First-principles data

Within MACE-MPA-0 (machine-learned potential), NbRh6Ge6 (P6/mmm) is found to have a G_VRH of 66.45 GPa, an isotropic Young's modulus in the Voigt–Reuss–Hill (VRH) scheme of 178.3 GPa, a c11 of 267.6 GPa, a c12 of 134.5 GPa, a c13 of 128.8 GPa and a c33 of 386.3 GPa.

Within DFT-PBE, In2PAs (P-4m2) (remark: doubtful) is found to have a G_VRH of 25.19 GPa, an isotropic Young's modulus in the Voigt–Reuss–Hill (VRH) scheme of 65.35 GPa, a c11 of 91.61 GPa, a c12 of 28.01 GPa, a c13 of 41.90 GPa and a c33 of 76.65 GPa.